First-principles data

- MoGaF6 (space group Fm-3m, no. 225): r2SCAN theoretical density 3.802 g cm⁻³, average nearest-neighbor distance ⟨dNN⟩ 1.907 Å, a-axis lattice constant 7.876 Å, mean distance between the gallium site and the 6 closest atoms 1.886 Å
- YCu2Al3 (space group P6/mmm, no. 191): PBEsol+U DOS within ~0.2 eV of EF 0.264 states/eV per atom
- ZrAg3 (space group Pm-3m), on the lattice of VAg3: r2SCAN+SOC DOS within ~0.2 eV of EF 1.298 states/eV per atom
- CdI2, sheet: r2SCAN+D3(BJ) VBM depth below vacuum 6.64 eV